Within r2SCAN, Gd3(SeO3)4F (P6_3mc) is found to have a conduction-band effective mass of 9.90 m0.
Within r²SCAN+U shifted to the HSE06 gap, U6O11 (Cm) is found to have a computed absorption edge offset above Eg of 0.08 eV, an absorption threshold for vertical transitions at α = 10 μm⁻¹ of 0.71 eV, a coefficient of direct absorption for 589 nm light of 16 per μm and a theoretical maximum power conversion efficiency of a 0.5 μm thick solar cell from direct absorption of 19.9 %.
anti-Th3P4-type La4Bi3 was studied in r²SCAN+rVV10 (remark: metallic, and in good metals electrons carry most of the heat), where its bulk/shear modulus ratio equals 1.84, its longitudinal speed of sound equals 3.36 km/s, its transverse wave speed cT equals 1.88 km/s, its mean sound speed equals 2.10 km/s, its Debye temperature equals 192 K and its κL,min equals 0.38 W/(m K).
YMg3Cu8 (R3m) was studied in r2SCAN, where its interband contribution to ε2 at 3 eV equals 9.4 and its interband contribution to ε2 at 5 eV equals 5.0.
Within r2SCAN, Ca2MgAg3Ga4 (P-4m2) is found to have a magnitude of the Mg quadrupole coupling constant of 2.85 MHz and a highest zero-field quadrupole resonance frequency of the Mg nuclei of 0.855 MHz.
La3Ir3Ga (Cmcm) was studied in r2SCAN, where its mean Bader charge on lanthanum atoms equals 1.39 e, its mean Bader charge on iridium atoms equals -1.46 e and its mean Bader charge on gallium atoms equals 0.21 e.
Tl3Zn2Cl2F5 (I4/mmm) was studied in r²SCAN+rVV10, where its conduction-band effective mass equals 0.70 m0.
Within r²SCAN+rVV10, Sr5N2S2 (C2/m) is found to have a mean atomic volume of 24.9 Å3/atom.